Calculated properties

DFT-r2SCAN run on SrZn(SO3)2 in P21/c finished: net magnetic moment = 0.00 μB per atom
DFT-r2SCAN run on ZrAgZn intermetallic in P63/mmc finished: net magnetic moment = 0.00 μB per atom
r2SCAN+rVV10 run on ZrGe2O6 in P-31m finished: net magnetic moment = 0.00 μB per atom
DFT-r2SCAN run on Ti6ZnSn in Pm-3 finished: net magnetic moment = 0.00 μB per atom
r2SCAN+rVV10 run on BaIn4 in I4/mmm finished: net magnetic moment = 0.00 μB per atom
DFT-PBEsol run on V3SiN in Cmcm finished: net magnetic moment = 0.00 μB per atom
DFT-r2SCAN run on Sr3Ga2O6 in R3c finished: net magnetic moment = 0.00 μB per atom
DFT-r2SCAN run on sodium platinum silicide (NaPt3Si2) in Imma finished: net magnetic moment = 0.00 μB per atom
r2SCAN+rVV10 run on pyrite-type CdS2 finished: net magnetic moment = 0.00 μB per atom
r2SCANh run on Ti7Zn16SiO32 in C2 finished: net magnetic moment = 0.00 μB per atom
r2SCAN+rVV10 run on CdCuAgSiSe4 in I-4 finished: net magnetic moment = 0.00 μB per atom
DFT-HSE06 run on neodymium bismuth aluminum oxide (NdBiAl2O6) in Imm2 (remark: 4f moments left out) finished: net magnetic moment = 0.00 μB per atom